DFT results

Formula, Case, Functional, Remark, Harmonic frequency [cm⁻¹]
bare (111)-oriented Cu, "band of the symmetric Cu-O stretch of O bonded to three Cu (one mode per cell) at the reacting site after the step MoO2Cl2 → MoOCl2* + O*, slab model with a cell area of 0.9 nm²", PBEsol, such values missed their lab check in r2SCAN+rVV10; the product may have lower forms, 508